Calculations on the C(Si)–Mg(Si) pair in 4H-SiC (on two quasi-cubic Si lattice sites, total spin moment 1 μB in the -1 charge state and 0 μB in the -2 charge state) with HISS (remark: such barriers missed their lab check, and real ones can be far lower) yield a classical barrier for electron capture at charge state -1 (configuration-coordinate diagram) of 0.77 eV, an Eb (Marcus), electron capture, q = -1 of 0.85 eV and a Marcus barrier for valence-band hole capture by the -2 charge state of 0.90 eV.